First-principles data

crystal	space group	theory	calculated band gap [eV]
HOF	P2_12_12_1, #19	r2SCAN+rVV10	3.71
MgZn2N2	I-4m2	HSE06	1.91
ordered Cs2Hg0.5Cd0.5Sn	C2/m, #12	HSE06	0.62
ZnBe2N2	P-3m1, #164	HSE06	4.67